CsI2O5F (Cm, monoclinic) by r²SCAN+rVV10 → magnetic moment 0.00 μB/atom
Sr5Cu6ThO12 (C2/m) by r2SCAN → magnetic moment 0.00 μB/atom
NbTe (Pmmn) by r²SCAN+rVV10 → magnetic moment 0.00 μB/atom
Ni2Ta2H3 (P-4m2, tetragonal) by r2SCAN → magnetic moment 0.00 μB/atom
PtI2 (C2/m, monoclinic) by r²SCAN+rVV10 → magnetic moment 0.00 μB/atom
UOI4 (I4/m, tetragonal) by r²SCAN+D4 → magnetic moment 0.00 μB/atom
CsInBi (P4/nmm) by r²SCAN+rVV10 → magnetic moment 0.00 μB/atom
Rh2MoHfGe2 (P21/m, monoclinic) by r2SCAN → magnetic moment 0.06 μB/atom
TlNaI2 (I4/mcm, tetragonal) by LDA → magnetic moment 0.00 μB/atom
Zr3N2 (Immm, orthorhombic) by PBEsol → magnetic moment 0.00 μB/atom
V2LiNaO6 (C2/c, monoclinic) by r2SCAN → magnetic moment 0.00 μB/atom
PtP2 (Pnnm, orthorhombic) by r2SCAN → magnetic moment 0.00 μB/atom
PO2 (Pnma, orthorhombic) by HSE06 → magnetic moment 0.00 μB/atom
double perovskite MoCoBa2O6 by r²SCAN+U → magnetic moment 0.00 μB/atom
L12 InZr3 by PBE → magnetic moment 0.00 μB/atom
Hf2NbTe2 (I4/mmm) by vdW-DF3-opt2 → magnetic moment 0.00 μB/atom
GaSrSiH (P-3m1, trigonal) by r²SCAN+D3 → magnetic moment 0.00 μB/atom
InBi (P4/nmm) by r²SCAN+rVV10 → magnetic moment 0.00 μB/atom
BaGe6 (Cmcm, orthorhombic) by r2SCAN → magnetic moment 0.00 μB/atom
hexagonal Na3Sb (P63/mmc) by r²SCAN+rVV10 → magnetic moment 0.00 μB/atom
NbUFrO6 (P41, tetragonal) by r2SCAN → magnetic moment 0.00 μB/atom
TaCs4P3 (Immm, orthorhombic) by r²SCAN+rVV10 → magnetic moment 0.00 μB/atom
NaKO (F-43m, cubic) by r2SCAN → magnetic moment 0.00 μB/atom
NbSeCl (R3m, rhombohedral) by r²SCAN+rVV10 → magnetic moment 0.00 μB/atom